Calculated properties

compound  case  functional  remark  result
3-hexyne adsorbed on bare Cu(111)  molecular adsorption, coverage 0.67 nm⁻²  r²SCAN+rVV10  -  sum of the net atomic Bader charges over the adsorbate -0.61 e; work function change upon adsorption -0.62 eV
Mo(C₂H₅)Br₃(ads) on Mo(110)  -  rev-vdW-DF2  some starts fell apart, so it may be short-lived  Bader net charge Q_ads -1.38 e; ΔΦ_ads at an area of 1.12 nm² per adsorbate -0.80 eV; highest harmonic vibrational frequency of the adsorbate 3034 cm⁻¹
Ta(NMe2)5 adsorbed on hydroxylated monoclinic HfO2(-111), with 2.3 terminal OH, 2.3 bridging OH and 2.3 H2O per nm²  molecular adsorption, coverage 0.76 nm⁻²  r²SCAN+rVV10  -  sum of the net atomic Bader charges over the adsorbate 0.07 e; VL shift upon adsorption -0.74 eV
SiH₃SiH₂(ads) on Rh(211)  -  rev-vdW-DF2  some starts fell apart, so it may be short-lived  Bader net charge Q_ads 0.67 e; ΔΦ_ads at an area of 1.07 nm² per adsorbate -0.26 eV; highest harmonic vibrational frequency of the adsorbate 2172 cm⁻¹
H2 adsorbed on dried amorphous SiO2, with strained, exposed Si and 1.4 free OH per nm²  coverage 0.69 per nm², intact  r²SCAN+rVV10  one small patch, and a learned potential made the glass; the surface is metastable, as it has a lower form  sum of the net atomic Bader charges over the adsorbate 0.01 e; VL shift upon adsorption 0.00 eV
MgCp2 adsorbed on bare α-Al2O3(0001)  molecular adsorption, coverage 0.73 nm⁻²  r²SCAN+rVV10  partly dissociated, with a bond stretched by over 18%  sum of the net atomic Bader charges over the adsorbate 0.12 e; VL shift upon adsorption 0.38 eV
CNH2 adsorbed on Ir(111)  -  rev-vdW-DF2  -  Bader net charge Q_ads -0.11 e; ΔΦ_ads at an area of 1.03 nm² per adsorbate -0.86 eV; highest harmonic vibrational frequency of the adsorbate 3533 cm⁻¹
Sn(NMe2)4 adsorbed on Ru(0001), with a full layer of H in fcc hollows  molecular adsorption, coverage 0.99 nm⁻²  r²SCAN+rVV10  at best metastable, as a reacted form is lower in r2SCAN+rVV10  sum of the net atomic Bader charges over the adsorbate 0.10 e; work function change upon adsorption -1.05 eV
Ta(HCl)NCl3 adsorbed on N-terminated ε-TaN(10-11)  -  rev-vdW-DF2  some starts fell apart, so it may be short-lived  Bader net charge Q_ads -1.26 e; ΔΦ_ads at an area of 1.12 nm² per adsorbate 0.10 eV; highest harmonic vibrational frequency of the adsorbate 2015 cm⁻¹
C₂H₆ on Si(100)(2×1) with a single OH and a single H on each dimer, the OH groups aligned on one side of the row  molecular adsorption, coverage 0.85 nm⁻²  r²SCAN+rVV10  -  sum of the net atomic Bader charges over the adsorbate 0.00 e; VL shift upon adsorption -0.05 eV
iPrOH adsorbed on fluorinated β-Ga2O3(010), with 2.9 terminal F and 8.7 bridging F per nm²  molecular adsorption, coverage 0.73 nm⁻²  r²SCAN+rVV10  the surface is metastable, as it has a lower form; a bond of the surface opens  sum of the net atomic Bader charges over the adsorbate 0.15 e; VL shift upon adsorption -0.79 eV
HfCp(NMe2)3 adsorbed on bare bixbyite Y2O3(111)  molecular adsorption, coverage 0.52 nm⁻²  r²SCAN+rVV10  -  sum of the net atomic Bader charges over the adsorbate -0.18 e; VL shift upon adsorption -0.13 eV
CNH on the Mo/Si-terminated (110) surface of tetragonal MoSi₂  -  rev-vdW-DF2  -  Bader net charge Q_ads -1.71 e; ΔΦ_ads at an area of 1.25 nm² per adsorbate 0.09 eV; highest harmonic vibrational frequency of the adsorbate 3300 cm⁻¹
H₂S on bare CoSi₂(111) terminated by a Si-Co-Si trilayer  molecular adsorption, coverage 0.91 nm⁻²  r²SCAN+rVV10  at best metastable, as a reacted form is lower in r2SCAN+rVV10  sum of the net atomic Bader charges over the adsorbate 0.07 e; work function change upon adsorption -0.60 eV
CH₂ on Al-terminated θ-CuAl₂(001)  -  rev-vdW-DF2  -  Bader net charge Q_ads -1.42 e; ΔΦ_ads at an area of 1.46 nm² per adsorbate 0.00 eV; highest harmonic vibrational frequency of the adsorbate 2982 cm⁻¹
HfCp(NMe2)3 adsorbed on bare MgO(100)  coverage 0.71 per nm², intact  r²SCAN+rVV10  -  sum of the net atomic Bader charges over the adsorbate -0.14 e; VL shift upon adsorption -0.57 eV